{"formula": "SnS2", "case": "free-standing 2D crystal, two layers, parallel, S over S", "xc": "DFT-LDA", "theoretical Eg (direct) [eV]": 1.572}
{"formula": "ScSbSe2Te", "case": "sheet, two layers, turned 180°, Te over Se", "xc": "HSE03", "remark": "doubtful: the gap is so narrow that the bands may be crossed or inverted", "theoretical Eg (direct) [eV]": 0.062}
{"formula": "GeBi2Te4", "case": "sheet, two layers, parallel, Te over Te", "xc": "rev-vdW-DF2", "theoretical Eg (direct) [eV]": 0.988}
{"formula": "MoSSe", "case": "free-standing 2D crystal, two layers, turned 180°, Se over S", "xc": "GGA-PBEsol", "theoretical Eg (direct) [eV]": 1.018}
{"formula": "MoSeTe", "case": "free-standing 2D crystal", "xc": "PBE+D3(BJ)", "theoretical Eg (direct) [eV]": 1.383}
{"formula": "Ge2SbBiSe5", "case": "sheet, two layers, parallel, Se over Sb", "xc": "HSE06 hybrid DFT", "theoretical Eg (direct) [eV]": 0.757}
{"formula": "MoTe2", "case": "free-standing 2D crystal, two layers, turned 180°, Te over a hollow", "xc": "GLLB-SC", "theoretical Eg (direct) [eV]": 1.571}
{"formula": "Sb2SSeTe", "case": "free-standing 2D crystal, two layers, parallel, Te over S", "xc": "r2SCAN+D3(BJ)", "theoretical Eg (direct) [eV]": 0.299}
{"formula": "GaS", "case": "free-standing 2D crystal, two layers, turned 180°, S over Ga", "xc": "HSE06@PBE", "theoretical Eg (direct) [eV]": 3.211}
{"formula": "SnSSe", "case": "sheet", "xc": "PBE0@PBE", "theoretical Eg (direct) [eV]": 2.884}
{"formula": "SnZnSe2", "case": "sheet, two layers, parallel, Se over Zn", "xc": "PBE+D3(BJ)", "theoretical Eg (direct) [eV]": 0.913}
{"formula": "WSSe", "case": "free-standing 2D crystal, two layers, parallel, S over a hollow", "xc": "HSE06@PBE", "theoretical Eg (direct) [eV]": 1.632}